ScMgCu4Zn2 (P4/mmm) / r2SCAN / EFG tensor eigenvalue V_zz for Sc -0.75 ×10²¹ V/m² / EFG asymmetry (Sc) 0.00 / magnitude of C_Q(Sc) 3.97 MHz / Sc NQR frequency ν_NQR (highest line) 0.851 MHz / EFG tensor eigenvalue V_zz for Mg 0.38 ×10²¹ V/m² / EFG asymmetry (Mg) 0.00
Ta4SrS8 (P-1) / r²SCAN+rVV10 / EFG tensor eigenvalue V_zz for Sr -8.00 ×10²¹ V/m² / EFG asymmetry (Sr) 0.47 / magnitude of C_Q(Sr) 59.0 MHz / Sr NQR frequency ν_NQR (highest line) 9.66 MHz
ordered YHf0.5Zr0.5P2 (P2/m) / r2SCAN / EFG tensor eigenvalue V_zz for Hf -3.37 ×10²¹ V/m² / EFG asymmetry (Hf) 0.05 / magnitude of C_Q(Hf) 274 MHz / Hf NQR frequency ν_NQR (highest line) 58.8 MHz / EFG tensor eigenvalue V_zz for Zr -1.54 ×10²¹ V/m² / EFG asymmetry (Zr) 0.07
Ga4RuNi2Ca (R-3m) / r2SCAN / EFG tensor eigenvalue V_zz for Ca 0.33 ×10²¹ V/m² / EFG asymmetry (Ca) 0.00 / magnitude of C_Q(Ca) 0.325 MHz / Ca NQR frequency ν_NQR (highest line) 0.070 MHz / EFG tensor eigenvalue V_zz for Ni -0.21 ×10²¹ V/m² / EFG asymmetry (Ni) 0.00
C15H14N2O4 (C2/c) / r²SCAN+rVV10 / EFG tensor eigenvalue V_zz for N -9.78 ×10²¹ V/m² / EFG asymmetry (N) 0.33 / magnitude of C_Q(N) 4.83 MHz / N NQR frequency ν_NQR (highest line) 4.02 MHz
FeAsO4 (I-4) / r²SCAN+U / EFG tensor eigenvalue V_zz for Fe 0.71 ×10²¹ V/m² / EFG asymmetry (Fe) 0.00 / EFG tensor eigenvalue V_zz for As 0.00 ×10²¹ V/m² / EFG tensor eigenvalue V_zz for O 12.9 ×10²¹ V/m² / EFG asymmetry (O) 0.24 / magnitude of C_Q(O) 7.97 MHz
C12H16Cl2O3S (P-1) / r²SCAN+rVV10 / EFG tensor eigenvalue V_zz for S 7.55 ×10²¹ V/m² / EFG asymmetry (S) 0.16 / magnitude of C_Q(S) 12.7 MHz / S NQR frequency ν_NQR (highest line) 6.36 MHz
Nb4SiSb2 (I4/mcm) / r2SCAN / EFG tensor eigenvalue V_zz for Sb 6.57 ×10²¹ V/m² / EFG asymmetry (Sb) 0.29 / magnitude of C_Q(Sb) 86.2 MHz / Sb NQR frequency ν_NQR (highest line) 25.4 MHz
HfZn22 (Fd-3m) / r2SCAN / EFG tensor eigenvalue V_zz for Hf 0.00 ×10²¹ V/m²
Mg3HgCl8 (R-3m) / r²SCAN+rVV10 / EFG tensor eigenvalue V_zz for Mg 0.37 ×10²¹ V/m² / EFG asymmetry (Mg) 0.83 / magnitude of C_Q(Mg) 1.76 MHz / Mg NQR frequency ν_NQR (highest line) 0.479 MHz
CrZnSiO5 (P-1) / r²SCAN+U / EFG tensor eigenvalue V_zz for Zn -5.49 ×10²¹ V/m² / EFG asymmetry (Zn) 0.82 / magnitude of C_Q(Zn) 16.2 MHz / Zn NQR frequency ν_NQR (highest line) 4.42 MHz / EFG tensor eigenvalue V_zz for Si 1.72 ×10²¹ V/m² / EFG asymmetry (Si) 0.50
V2ThSi2C (P4/mmm) / r2SCAN / EFG tensor eigenvalue V_zz for Th -31.8 ×10²¹ V/m² / EFG asymmetry (Th) 0.00 / magnitude of C_Q(Th) 2389 MHz / Th NQR frequency ν_NQR (highest line) 717 MHz / EFG tensor eigenvalue V_zz for V -7.44 ×10²¹ V/m² / EFG asymmetry (V) 0.91
RhKF5 (Imma) / r2SCAN / EFG tensor eigenvalue V_zz for K 0.41 ×10²¹ V/m² / EFG asymmetry (K) 0.08 / magnitude of C_Q(K) 0.593 MHz / K NQR frequency ν_NQR (highest line) 0.297 MHz / EFG tensor eigenvalue V_zz for Rh -10.1 ×10²¹ V/m² / EFG asymmetry (Rh) 0.12
AlHf2Ge3 (Amm2) / r2SCAN / EFG tensor eigenvalue V_zz for Al -2.04 ×10²¹ V/m² / EFG asymmetry (Al) 0.03 / magnitude of C_Q(Al) 7.22 MHz / Al NQR frequency ν_NQR (highest line) 2.16 MHz
Zn4PtY (Cmcm) / r2SCAN / EFG tensor eigenvalue V_zz for Y 7.04 ×10²¹ V/m² / EFG asymmetry (Y) 0.56
Ga2Au2YLa (P-3m1) / r2SCAN / EFG tensor eigenvalue V_zz for La -3.86 ×10²¹ V/m² / EFG asymmetry (La) 0.00 / magnitude of C_Q(La) 19.2 MHz / La NQR frequency ν_NQR (highest line) 4.12 MHz / EFG tensor eigenvalue V_zz for Y 3.16 ×10²¹ V/m² / EFG asymmetry (Y) 0.00
AgSr2Ba6 (P-6m2) / r2SCAN / EFG tensor eigenvalue V_zz for Sr 0.23 ×10²¹ V/m² / EFG asymmetry (Sr) 0.00 / magnitude of C_Q(Sr) 1.68 MHz / Sr NQR frequency ν_NQR (highest line) 0.281 MHz / EFG tensor eigenvalue V_zz for Ag 0.37 ×10²¹ V/m² / EFG asymmetry (Ag) 0.00
NiRh4Cu (P4/mmm) / r2SCAN / EFG tensor eigenvalue V_zz for Ni -3.15 ×10²¹ V/m² / EFG asymmetry (Ni) 0.00 / magnitude of C_Q(Ni) 12.3 MHz / Ni NQR frequency ν_NQR (highest line) 6.17 MHz / EFG tensor eigenvalue V_zz for Cu 0.40 ×10²¹ V/m² / EFG asymmetry (Cu) 0.00
PaBa3Na2S6 (C2/m) / r²SCAN+rVV10 / EFG tensor eigenvalue V_zz for Na 0.34 ×10²¹ V/m² / EFG asymmetry (Na) 0.43 / magnitude of C_Q(Na) 0.867 MHz / Na NQR frequency ν_NQR (highest line) 0.446 MHz
Pd3GeAs (Pmc21) / r2SCAN / EFG tensor eigenvalue V_zz for Ge 11.2 ×10²¹ V/m² / EFG asymmetry (Ge) 0.39 / magnitude of C_Q(Ge) 53.2 MHz / Ge NQR frequency ν_NQR (highest line) 8.76 MHz / EFG tensor eigenvalue V_zz for As -9.02 ×10²¹ V/m² / EFG asymmetry (As) 0.25
K8HI4Cl3 (R-3m) / r²SCAN+rVV10 / EFG tensor eigenvalue V_zz for H -0.015 ×10²¹ V/m² / EFG asymmetry (H) 0.00 / magnitude of C_Q(H) 0.0011 MHz / H NQR frequency ν_NQR (highest line) 0.0008 MHz / EFG tensor eigenvalue V_zz for Cl -1.36 ×10²¹ V/m² / EFG asymmetry (Cl) 0.29
GaZnAg2 (P4/mmm) / r2SCAN / EFG tensor eigenvalue V_zz for Ga -2.02 ×10²¹ V/m² / EFG asymmetry (Ga) 0.00 / magnitude of C_Q(Ga) 8.37 MHz / Ga NQR frequency ν_NQR (highest line) 4.19 MHz
SnPd9Sc2 (P4/mmm) / r2SCAN / EFG tensor eigenvalue V_zz for Sc 0.24 ×10²¹ V/m² / EFG asymmetry (Sc) 0.00 / magnitude of C_Q(Sc) 1.26 MHz / Sc NQR frequency ν_NQR (highest line) 0.269 MHz
NiRh5Al4 (P4/mmm) / r2SCAN / EFG tensor eigenvalue V_zz for Ni -4.43 ×10²¹ V/m² / EFG asymmetry (Ni) 0.00 / magnitude of C_Q(Ni) 17.4 MHz / Ni NQR frequency ν_NQR (highest line) 8.68 MHz